[transition-state theory on HSE06-D3(BJ)//r2SCAN+rVV10] a-HfO2 slab with 6.7 surface OH per nm², tetraisopropoxohafnium adsorbed on a full inhibitor layer of bis(dimethylamino)dimethylsilane (bound by SiMe2(NMe2)2 + H* → SiC4H12N* + C2H7N; 1.7 per nm²), less one molecule per cell,, A = 1.19 nm² per cell (remark: not checked against measurements; crowded by its periodic images; one patch of a glass that a learned potential made; with estimated vibrations): Arrhenius Ea for molecular desorption at 250 °C = 1.96 eV, decadic logarithm of the molecular desorption rate constant in s⁻¹ at 150 °C = 0.5, decadic logarithm of the molecular desorption rate constant in s⁻¹ at 250 °C = 5.0, decadic logarithm of the molecular desorption rate constant in s⁻¹ at 350 °C = 8.0